| Compound | Space group | Functional | me* [m0] |
|---|---|---|---|
| Ba(IO3)2·H2O | C2/c | r²SCAN | 1.10 |
| monoclinic C₁₀H₁₂CdO₈ | C2/c | r²SCAN+rVV10 | 12.00 |
| tetragonal Ga4 Sb2 Se1 Sn1 | I4̄2m | r²SCAN+rVV10 | 0.05 |
| K2Bi2SnSe6 | P-31m | r²SCAN+rVV10 | 0.71 |